Calculated properties

At the ωB97X-D3(BJ) level, the gas-phase reaction Al(NH$_{2}$)F$_{2}$ + NH$_{3}$ → Al(NH$_{2}$)$_{2}$F + HF shows a length of the newly formed Al–N bond in the first product of 1.76 Å, a Mayer bond order of the new Al-N bond in the first product of 1.21, a q$_{Hirshfeld}$(Al) in product 1 of 0.67 e, a newly formed H–F bond distance in product 2 of 0.93 Å and a MBO of the newly formed H–F bond in product 2 of 0.97.
According to ωB97X-D3(BJ), the product complex of the gas-phase ligand exchange Ta(N(CH3)2)5 + Al(CH3)3 → Ta(N(CH3)2)4(CH3) + Al(N(CH3)2)(CH3)2 (singlet) has a d(Al–N) for the bond formed by the reaction of 1.93 Å and a Mayer bond order of the Al–N bond formed in the reaction of 0.66.
According to ωB97X-D3(BJ), the gas-phase reaction Al(C$_{2}$H$_{5}$)$_{2}$(NH$_{2}$) + NH$_{3}$ → Al(C$_{2}$H$_{5}$)(NH$_{2}$)$_{2}$ + C$_{2}$H$_{6}$ has a length of the newly formed Al–N bond in the first product of 1.78 Å, a Mayer bond order of the new Al-N bond in the first product of 1.18, a q$_{Hirshfeld}$(Al) in product 1 of 0.57 e, a newly formed H–C bond distance in product 2 of 1.10 Å and a MBO of the newly formed H–C bond in product 2 of 0.98.
According to ωB97X-D3(BJ), the product complex of the gas-phase ligand exchange Ti(N(CH3)2)2Cl2 + AlCl3 → Ti(N(CH3)2)Cl3 + Al(N(CH3)2)Cl2 (singlet) has a d(Al–N) for the bond formed by the reaction of 1.91 Å and a Mayer bond order of the Al–N bond formed in the reaction of 0.69.